{"compound": "a free-standing (-111) film of 6 cation layers cut from monoclinic (P21/c) Hf0.5Zr0.5O2", "system": "Hf and Zr in alternate planes, 2×1 cell, bare, doped with 1 Si for Hf per 88 Å² cell, dopants in the outermost cation layer", "method": "r²SCAN on r²SCAN+rVV10 geometries", "remark": "the same calculation in r2SCAN+rVV10 missed its lab check", "energy change on moving Si from the middle of the film to this site (negative if favorable) [eV per Si]": -1.261}
{"compound": "the gas-phase oxidative addition IrCl(CO)3 + CH3CH2I → Ir(C2H5)ClI(CO)3", "method": "ωB97X-D3(BJ)", "Ir Hirshfeld charge (product) [e]": 0.17}
{"compound": "wurtzite AlN", "space_group": "P63mc", "system": "Ga on Al's site next to a vacancy of N, net spin 0 μB at charge +3 and 1 μB at charge +2", "method": "HISS", "mass-weighted lattice relaxation ΔQ between the +3 and +2 charge states [amu^½ Å]": 2.91, "peak atomic displacement for the +3/+2 charge-state pair [angstrom]": 0.25}
{"compound": "the second transition state in the aqueous cleavage of the Si-O bond of SiF3-OTi(OH)3 (a cluster model of a silicate of Ti) by acid hydrolysis with H3O⁺", "system": "3 further explicit waters, etchant at 1 mol/L, associative path; at this point: H transfer", "method": "B3LYP-D4/C-PCM", "Si-O bond distance (bond to the leaving group) [angstrom]": 1.653, "unsigned wavenumber of the imaginary mode [cm-1]": 724}
{"compound": "protonolysis reaction TaHBr4(g) + H2(g) → TaH2Br3(g) + HBr(g)", "method": "PBE0-D3(BJ)//ωB97X-D3(BJ)", "remark": "the same calculation in ωB97M-V missed its lab check on activation energies; the saddle lies below the separated products", "activation enthalpy ΔH‡ at 298 K for the singlet pathway from isolated reactants [kJ mol⁻¹]": 125.3}
{"compound": "GaAs (gallium monoarsenide)", "system": "N substituting for As adjacent to Te substituting for As, charge +1, atom: Te with 4 Ga at 2.67 to 2.74 Å, part of the defect", "method": "r²SCAN ΔSCF", "remark": "such values missed their lab check, which had only other elements; one k-point can split like atoms by about 0.3 eV", "Te 3d binding energy minus that of tellurium substituting for arsenic in charge state +1 [eV]": -0.05, "initial-state term of ΔEB(Te 3d) (reference: Te on the As site, defect charge +1) [eV]": -0.04, "final-state relaxation contribution to the Te 3d BE shift (reference: Te on the As sublattice at charge +1) [eV]": -0.01}
{"compound": "TaN (tantalum(III) nitride)", "space_group": "P-6m2", "system": "(10-10) cleavage through a layer of substitutional Mo on Ta sites, WC-type structure, 2.95 Mo per nm² or 1 per 4 primitive cells of the plane, neutral cell, cut between atomic planes 1.70 Å apart, with N outermost on one side and Ta on the other", "method": "RPBE on rescaled r²SCAN geometries", "remark": "not checked against measurements; may be of another magnetic state", "change in unrelaxed cleavage energy per Mo atom with respect to the pristine crystal [eV]": -1.07, "maximum traction under rigid separation (estimated at the r2SCAN peak-traction opening) [GPa]": 51.1, "peak traction change Δσ_max/σ_max,0 relative to the pure crystal (estimated at the r²SCAN peak opening) [%]": -7.7}
{"compound": "alpha-Al2O3", "space_group": "R-3c", "system": "Si on Al's site next to Zr on Al's site, in its lowest form at each charge", "method": "HSE06", "remark": "the pair may not be bound; not checked against measurements", "relaxation volume (charge state +2, electron reservoir at the VBM) [Å3]": 8.3, "Ω_rel for q = +2 with EF at the conduction-band minimum [Å3]": 24.8, "strain derivative of the defect formation energy, dE_f/dε, for biaxial tension in the (001) plane, q = +2, EF at the VBM [meV/%]": -82, "lowest slope of formation energy vs. tensile strain among defect orientations, uniaxial stress along [100], charge +2, Fermi level at the valence band maximum [meV/%]": -30, "max. dE_f/dε over orientations (uniaxial stress ∥ [100], tensile ε > 0, q = +2, EF = E_VBM) [meV/%]": -27}
{"compound": "N(CH3)2/Ni2Al3(10-11) adlayer system with Al termination", "system": "1.21 nm² cell", "method": "r²SCAN+rVV10//rev-vdW-DF2", "remark": "not checked against measurements; the surface itself rearranges; may be far too high, as forms that rebuild the surface were set aside", "average formation energy per adsorbate at a coverage of 6.6 nm⁻², relative to gas-phase CH4, NH3 and H2 [eV]": 1.92}
{"compound": "freestanding (110)-oriented cubic fluorite CeO2 (Fm-3m) film 8 cation layers thick", "system": "with 2 HCl taken up on each face per 42 Å² cell", "method": "r²SCAN+rVV10", "remark": "not checked against measurements", "surface energy per unit area (mean of both faces, relative to the crystal and free HCl at 0 K) [J/m^2]": 0.07, "ΔE vs. bulk cubic (Fm-3m) fluorite plus isolated HCl at 0 K [meV per cation]": 24.1, "binding energy per adsorbed HCl relative to the pristine film (negative for favorable binding) [eV]": -1.768}
{"compound": "W (wolfram)", "system": "migration of the Ta_W–V_W pair, path: the lowest for long-range travel", "method": "PBEsol", "remark": "this method missed its lab check", "migration barrier at a hydrostatic volumetric strain of -1.5% [eV]": 1.757, "migration barrier at a hydrostatic volumetric strain of +1.5% [eV]": 1.717, "diffusion barrier with -2% equibiaxial strain applied in the (110) plane (most favourable orientation) [eV]": 1.621, "diffusion barrier with +2% equibiaxial strain applied in the (110) plane (most favourable orientation) [eV]": 1.587, "diffusion barrier for the most favourable orientation under uniaxial [100] loading, strain -1% [eV]": 1.734, "diffusion barrier for the most favourable orientation under uniaxial [100] loading, strain +1% [eV]": 1.724}
{"compound": "hexagonal boron nitride", "system": "O substituting for N adjacent to the B vacancy, at the measured lattice, charge -1, spin 1/2, about C2v symmetry, nucleus: B with 3 N at 1.43 to 1.45 Å, 3.77 Å from the atom with the most spin, mean of 2 alike", "method": "PBEsol on HSE06 geometries", "¹¹B Fermi contact term A_iso [MHz]": 2.40, "dipolar hyperfine coupling T of ¹¹B (A∥ = a_iso + 2T) [MHz]": 0.57, "boron-11 quadrupole coupling constant (QCC) [MHz]": 3.43, "spin density integrated over the atom's Voronoi cell [electrons]": 0.002}
{"compound": "bromine-terminated Si(001)-2×1 surface", "system": "neutral In atom on Si's site, 2.36 nm² cell", "method": "HSE06-D3(BJ)//r²SCAN+rVV10", "remark": "r2SCAN+rVV10 missed its lab check", "ΔE(9→6), negative when favorable [eV]": -0.04, "surface segregation energy from atomic layer 9 to atomic layer 1 (top layer = 1), with the site's Br displaced to the gas as ½ Br2, negative if favourable [eV]": 0.59}
{"compound": "Pt (platinum)", "space_group": "Fm-3m", "system": "Re replacing Pt at the coherent twin interface with (111) twin plane", "method": "PBEsol on r²SCAN geometries", "remark": "not checked against measurements; the reference site may not be converged", "E_seg at the site nearest the fault plane, negative for binding [eV]": -0.062}
{"compound": "the aqueous cleavage of the In-P bond of In(OH)2(H2O)-PH2 (a cluster model of InP) by HF", "system": "no further explicit waters, etchant at 1 mol/L, a path on which the metal first binds the new group", "method": "ωB97M-V/SMD//B3LYP-D4", "remark": "this method missed its lab check; the change with temperature is unreliable; the metal has fewer neighbors than in many solids, so may react far more easily than its film; the metal may hold too few waters; ωB97M-V's barriers on metals are below measured ones", "log10 k (Eyring, per bond, k in s⁻¹, 80 °C, 1 M etchant)": -3.7}
{"compound": "monatomic hydrogen adsorbed on the (100) facet of CoSi terminated by both Co and Si after uptake of 6.0 iodine adatoms per square nanometer", "system": "1.17 nm² cell", "method": "rev-vdW-DF2", "nearest surface Co distance from adsorbate H [angstrom]": 1.65}
{"compound": "Al2O3 on Al0.25Ga0.75N(0001)", "system": "Al atom (bonded to 4 O at 1.75 to 1.78 Å; 2.2 Å from the defect's centre; 4.4 Å into the amorphous Al2O3 from the interface at the Ga face (0001) of Al0.25Ga0.75N) at interstitial H (charge +1; 4.9 Å into the amorphous Al2O3 from the interface at the N face (000-1) of Al0.25Ga0.75N) in a stack", "method": "r²SCAN ΔSCF on HSE06 geometries", "remark": "atoms' shifts narrowly missed their lab check; one small model of the interface; the glass has partly ordered; the frozen core made Al's shifts 12% off in test molecules", "Al 2p BE shift vs. the same atom without the defect [eV]": 1.20}
{"compound": "amorphous Ga-Zn mixed oxide with a molar Ga-to-Zn ratio of 1:1", "system": "O atom (bonded to 2 Ga and 1 Zn; 3.04 Å from the defect) at an O vacancy (charge 0; the missing O was bonded to 1 Ga and 2 Zn; nearest metals Ga at 1.5 Å, Zn at 1.6 Å, Zn at 1.8 Å, Zn at 2.9 Å and Zn at 3.8 Å)", "method": "r2SCAN", "remark": "not checked against measurements; a learned potential made the glass; with the core hole its sign may differ", "initial-state ΔBE(O 1s) vs. the O mean in the defect-free film [eV]": -0.24, "initial-state O 1s core-level shift (CLS) from the same atom's binding energy in the pristine structure [eV]": -0.19}
{"compound": "reaction NiCp(NO)* → Ni(NO)* + (Cp)* on Ni/Si-terminated NiSi(111) precovered with 5.2 CH3 per nm²", "system": "1.16 nm² cell", "method": "harmonic transition-state theory on optB88-vdW//rev-vdW-DF2", "remark": "the same calculation in rev-vdW-DF2 missed its lab check on clean surfaces' barriers; the layer rearranges into a higher form than its reference, and a lower one may exist; a lower path may have been missed; may be too fast, as any rise to the separated fragments isn't counted", "log10(reaction probability per collision from the gas) at 300 °C, site blocking by the layer ignored": -11.3}
{"compound": "atomic O on the TiN(100) surface", "system": "the most weakly bound atom of an adsorbed layer of 5.6 O atoms/nm² (4 per cell), with the others left on the surface, most stable site", "method": "rev-vdW-DF2", "remark": "metastable, as a structure with a displaced host atom lies lower", "lowest of the three vibrational frequencies of O (host atoms fixed) [cm-1]": 137, "second lowest of the three O normal-mode frequencies in a rigid host [cm-1]": 158, "frequency ν of the stiffest of the three localized O modes with the host held fixed [cm-1]": 869}
{"compound": "ALD surface step HI* + Cl* → HCl* + I* on Rh(111) with 6.0 nm⁻² of preadsorbed Cl", "system": "1.01 nm² cell", "method": "r²SCAN+rVV10//rev-vdW-DF2", "remark": "not checked against measurements; the slab's lower magnetic state isn't used", "ΔE of reaction with adsorbates at infinite separation [eV]": -0.65}
{"compound": "homogeneous gas reaction in which W(CH3)6 and Si2H6 swap ligands to yield WH(CH3)5 and CH3SiH2SiH3", "method": "PBE0-D3(BJ)//ωB97X-D3(BJ)", "remark": "not checked against measurements", "activation enthalpy ΔH‡ at 298 K for the singlet pathway from isolated reactants [kJ mol⁻¹]": 46.9}
{"compound": "insertion SiCl4(g) + SiHCl(g) → SiHCl2SiCl3(g)", "method": "PBE0-D3(BJ)//ωB97X-D3(BJ)", "remark": "the same calculation in ωB97M-V missed its lab check on activation energies", "activation enthalpy ΔH‡ at 298 K for the singlet pathway from isolated reactants [kJ mol⁻¹]": -3.9}
{"compound": "hydroxylated wurtzite ZnO(0001) (5.6 bridging OH per nm²) with adsorbed C2H6", "system": "coverage 0.92 per nm², intact", "method": "r²SCAN+rVV10", "remark": "not checked against measurements; the slab has an unscreened polarization field", "adsorption energy (negative if bound) [eV]": -0.35}